Relaxed structures from a DFT study of CH adsorbed on Al/Cu-terminated η2-CuAl(001) (axes b < c < a)

They can include metastable forms and reference structures, such as a clean host or a free molecule. Learned potentials proposed many of the starting structures, and made any amorphous part.

A slab (Al60CCu55H), relaxed in rev-vdW-DF2 with the first 80 atoms held:
117
Lattice="11.861 0 0 -5.7262 10.3872 0 0 0 27.5" pbc="T T F"
Al 3.222 1.439 6
Cu 5.719 1.651 6.026
Al -0.295 3.516 6
Cu 2.202 3.728 6.026
Al 8.048 5.594 6
Cu -1.315 5.806 6.026
Al 4.531 7.671 6
Cu 7.028 7.883 6.026
Al 1.013 9.749 6
Cu 3.511 9.961 6.026
Al 8.217 1.863 6.053
Al 4.699 3.94 6.053
Al 1.182 6.018 6.053
Al -2.335 8.095 6.053
Al 6.008 10.173 6.053
Cu 1.074 1.818 7.314
Cu 9.417 3.895 7.314
Cu 5.9 5.973 7.314
Cu 2.382 8.05 7.314
Cu -1.135 10.128 7.314
Cu 10.333 1.429 7.399
Cu 6.815 3.507 7.399
Cu 3.298 5.584 7.399
Cu -0.219 7.662 7.399
Cu -3.737 9.739 7.399
Al 5.745 1.694 8.638
Al 2.228 3.772 8.638
Al -1.29 5.849 8.638
Al 7.054 7.926 8.638
Al 3.536 10.004 8.638
Al 2.954 0.985 8.86
Al -0.563 3.063 8.86
Al 7.78 5.14 8.86
Al 4.263 7.217 8.86
Al 0.745 9.295 8.86
Al 0.163 0.276 9.083
Al 8.507 2.353 9.083
Al 4.989 4.431 9.083
Al 1.472 6.508 9.083
Al -2.046 8.586 9.083
Cu 7.436 0.541 10.321
Cu 3.919 2.618 10.321
Cu 0.401 4.696 10.321
Cu -3.116 6.773 10.321
Cu 5.227 8.851 10.321
Cu 4.834 0.152 10.406
Cu 1.317 2.229 10.406
Cu -2.201 4.307 10.406
Cu 6.143 6.384 10.406
Cu 2.625 8.462 10.406
Al 9.552 0.107 11.668
Cu 0.189 0.319 11.694
Al 2.686 0.531 11.72
Al 6.035 2.185 11.668
Cu 8.532 2.397 11.694
Al -0.832 2.608 11.72
Al 2.517 4.262 11.668
Cu 5.015 4.474 11.694
Al 7.512 4.686 11.72
Al -1 6.34 11.668
Cu 1.497 6.551 11.694
Al 3.995 6.763 11.72
Al -4.518 8.417 11.668
Cu -2.02 8.629 11.694
Al 0.477 8.841 11.72
Cu 7.404 0.486 12.982
Cu 3.886 2.564 12.982
Cu 0.369 4.641 12.982
Cu -3.148 6.718 12.982
Cu 5.195 8.796 12.982
Cu 4.802 0.097 13.067
Cu 1.284 2.175 13.067
Cu -2.233 4.252 13.067
Cu 6.111 6.33 13.067
Cu 2.593 8.407 13.067
Al 0.214 0.362 14.305
Al 8.557 2.44 14.305
Al 5.04 4.517 14.305
Al 1.523 6.595 14.305
Al -1.995 8.672 14.305
Al 5.811 1.76 14.515
Al -1.264 5.938 14.515
Al 7.096 7.98 14.525
Al 3.563 10.067 14.525
Al 2.25 3.81 14.556
Al 2.997 1.043 14.797
Al -0.534 3.128 14.797
Al 7.809 5.183 14.751
Al 4.295 7.272 14.762
Al 0.769 9.341 14.75
Cu 10.25 1.282 16.036
Cu -3.825 9.595 16.035
Cu 4.182 3.041 16.118
Cu 6.748 3.359 16.083
Cu 0.645 5.13 16.119
Cu 3.226 5.461 16.082
Cu -0.316 7.531 16.083
Cu 7.684 0.978 16.19
Cu -2.852 7.201 16.19
Cu 5.458 9.24 16.161
Al 8.977 3.041 17.146
Al 5.428 5.131 17.135
Al 1.874 7.23 17.135
Al -1.67 9.329 17.146
Al 0.43 0.726 17.302
Cu 2.95 1.185 17.343
Al 5.469 1.328 17.323
Cu -0.384 3.154 17.344
Cu 7.904 5.27 17.26
Al -1.476 5.429 17.323
Cu 4.348 7.361 17.284
Al 6.839 7.532 17.317
Cu 0.8 9.466 17.26
Al 3.295 9.625 17.318
Al 2.144 3.628 17.383
C 1.275 2.156 18.312
H 1.265 2.137 19.41

A slab (Al60CCu55H), relaxed in rev-vdW-DF2 with the first 80 atoms held:
117
Lattice="11.861 0 0 -5.7262 10.3872 0 0 0 27.5" pbc="T T F"
Al 3.222 1.439 6
Cu 5.719 1.651 6.026
Al -0.295 3.516 6
Cu 2.202 3.728 6.026
Al 8.048 5.594 6
Cu -1.315 5.806 6.026
Al 4.531 7.671 6
Cu 7.028 7.883 6.026
Al 1.013 9.749 6
Cu 3.511 9.961 6.026
Al 8.217 1.863 6.053
Al 4.699 3.94 6.053
Al 1.182 6.018 6.053
Al -2.335 8.095 6.053
Al 6.008 10.173 6.053
Cu 1.074 1.818 7.314
Cu 9.417 3.895 7.314
Cu 5.9 5.973 7.314
Cu 2.382 8.05 7.314
Cu -1.135 10.128 7.314
Cu 10.333 1.429 7.399
Cu 6.815 3.507 7.399
Cu 3.298 5.584 7.399
Cu -0.219 7.662 7.399
Cu -3.737 9.739 7.399
Al 5.745 1.694 8.638
Al 2.228 3.772 8.638
Al -1.29 5.849 8.638
Al 7.054 7.926 8.638
Al 3.536 10.004 8.638
Al 2.954 0.985 8.86
Al -0.563 3.063 8.86
Al 7.78 5.14 8.86
Al 4.263 7.217 8.86
Al 0.745 9.295 8.86
Al 0.163 0.276 9.083
Al 8.507 2.353 9.083
Al 4.989 4.431 9.083
Al 1.472 6.508 9.083
Al -2.046 8.586 9.083
Cu 7.436 0.541 10.321
Cu 3.919 2.618 10.321
Cu 0.401 4.696 10.321
Cu -3.116 6.773 10.321
Cu 5.227 8.851 10.321
Cu 4.834 0.152 10.406
Cu 1.317 2.229 10.406
Cu -2.201 4.307 10.406
Cu 6.143 6.384 10.406
Cu 2.625 8.462 10.406
Al 9.552 0.107 11.668
Cu 0.189 0.319 11.694
Al 2.686 0.531 11.72
Al 6.035 2.185 11.668
Cu 8.532 2.397 11.694
Al -0.832 2.608 11.72
Al 2.517 4.262 11.668
Cu 5.015 4.474 11.694
Al 7.512 4.686 11.72
Al -1 6.34 11.668
Cu 1.497 6.551 11.694
Al 3.995 6.763 11.72
Al -4.518 8.417 11.668
Cu -2.02 8.629 11.694
Al 0.477 8.841 11.72
Cu 7.404 0.486 12.982
Cu 3.886 2.564 12.982
Cu 0.369 4.641 12.982
Cu -3.148 6.718 12.982
Cu 5.195 8.796 12.982
Cu 4.802 0.097 13.067
Cu 1.284 2.175 13.067
Cu -2.233 4.252 13.067
Cu 6.111 6.33 13.067
Cu 2.593 8.407 13.067
Al 0.214 0.362 14.305
Al 8.557 2.44 14.305
Al 5.04 4.517 14.305
Al 1.523 6.595 14.305
Al -1.995 8.672 14.305
Al 5.789 1.777 14.53
Al 7.105 8.005 14.53
Al 3.57 10.062 14.545
Al 2.307 3.739 14.569
Al -1.357 5.902 14.569
Al -0.575 3.043 14.704
Al 3.027 1 14.774
Al 7.758 5.211 14.774
Al 4.297 7.276 14.755
Al 0.78 9.353 14.755
Cu 0.574 4.988 15.718
Cu 3.198 5.457 15.987
Cu -0.282 7.513 15.987
Cu 10.243 1.277 16.099
Cu 6.749 3.359 16.097
Cu -3.834 9.609 16.097
Cu 7.685 0.939 16.197
Cu 5.455 9.261 16.197
Cu 4.173 3.098 16.284
Cu -2.819 7.227 16.284
Al 0.594 1.034 17.129
Al 8.962 3.096 17.129
Al 5.412 5.15 17.12
Al -1.62 9.303 17.12
Cu -0.453 3.249 17.234
Cu 3.016 1.212 17.294
Al 5.512 1.262 17.295
Cu 7.949 5.304 17.294
Cu 4.227 7.31 17.282
Al 6.788 7.514 17.295
Cu 0.843 9.308 17.282
Al 3.259 9.535 17.3
Al 1.973 3.624 17.471
Al -1.296 5.555 17.471
Al 1.566 6.667 17.501
C 0.577 4.994 18.31
H 0.473 4.817 19.398
